Simulation summary

At the r2SCAN+rVV10 with independent particles and HSE06's gap level, WCd2S4Br2 (space group Cm, monoclinic) shows an ε∞ (IPA) of 6.69, a difference in optical absorption threshold between polarizations of 0.31 eV, a theoretical maximum solar cell efficiency for a film 500 nm thick of 17.4 % and an optical absorption coefficient α at 589 nm of 0.00 per μm. At the r2SCAN with independent particles and HSE06's gap level, MoNbCsO6 (space group Ima2, orthorhombic) shows an ε∞ (IPA) of 4.59, a νd of 18.0, a difference in optical absorption threshold between polarizations of 0.14 eV and an optical absorption coefficient α at 589 nm of 0.00 per μm. At the r2SCAN with independent particles and r2SCAN's gap level, ZnLaPO (space group P4/nmm, tetragonal) shows an ε∞ (IPA) of 8.68 and a difference in optical absorption threshold between polarizations of 0.60 eV. According to r2SCAN+rVV10 with independent particles and HSE06's gap, Cs2Ge2Se5 (space group C2/c, monoclinic) has an ε∞ (IPA) of 4.88, a difference in optical absorption threshold between polarizations of 0.07 eV, a theoretical maximum solar cell efficiency for a film 500 nm thick of 5.6 % and an optical absorption coefficient α at 589 nm of 0.00 per μm. According to r2SCAN+rVV10 with independent particles and HSE06's gap, SnOF2 (space group C2/c, monoclinic) has an ε∞ (IPA) of 2.77, a νd of 40.1, a difference in optical absorption threshold between polarizations of 1.03 eV and an optical absorption coefficient α at 589 nm of 0.00 per μm. At the r2SCAN with independent particles and HSE06's gap level, WKSbO6 (space group Imma, orthorhombic) shows an ε∞ (IPA) of 3.89, a νd of 21.1, a difference in optical absorption threshold between polarizations of 0.15 eV and an optical absorption coefficient α at 589 nm of 0.00 per μm. According to r2SCAN with independent particles and r2SCAN's gap, In3OBr (space group R3m) (gap: own, wavelength: 589, thickness: 500) has an ε∞ (IPA) of 9.19. At the r2SCAN with independent particles and HSE06's gap level, Ca4AsCl5 (space group Cmmm, orthorhombic) shows an ε∞ (IPA) of 3.60, a νd of 12.0, a difference in optical absorption threshold between polarizations of 0.22 eV, a theoretical maximum solar cell efficiency for a film 500 nm thick of 4.4 % and an optical absorption coefficient α at 589 nm of 0.00 per μm.